Calculated properties

Within r²SCAN+rVV10, orthorhombic PbTlOF (Pbcm) is found to have a formation energy of -1.57 eV atom⁻¹.

triclinic CuSrLiO2 (P-1) was studied in DFT (r2SCAN), where its formation energy equals -1.94 eV atom⁻¹.

Within DFT (r2SCAN), cubic Mn3MoC (Pm-3m) is found to have a formation energy of 0.16 eV atom⁻¹.

monoclinic MnInO5B (P21/c) was studied in r²SCAN+U, where its formation energy equals -2.15 eV atom⁻¹.

rhombohedral VZnCuO4 (R3) was studied in r²SCAN+U+rVV10, where its formation energy equals -1.77 eV atom⁻¹.

Within HSE06+D3, N2SeS2Cl (Pbca) is found to have a formation energy of 0.33 eV atom⁻¹.

triclinic CsRbSc6In6N2O4F40 (P-1) was studied in DFT (r2SCAN), where its formation energy equals -3.10 eV atom⁻¹.

Within r²SCAN+D4, monoclinic WNb2O5I6 (C2) is found to have a formation energy of -1.54 eV atom⁻¹.

Within r²SCAN+rVV10, MgNiGe3As4 (P21) is found to have a formation energy of -0.16 eV atom⁻¹.

tetragonal Fe4SrSi2P2 (P4/mmm) was studied in DFT (r2SCAN), where its formation energy equals -0.50 eV atom⁻¹.

Within DFT (r2SCAN), CuGaO (P4/nmm) is found to have a formation energy of -0.91 eV atom⁻¹.

Within DFT (r2SCAN), monoclinic Al3C2 (C2/m) is found to have a formation energy of -0.08 eV atom⁻¹.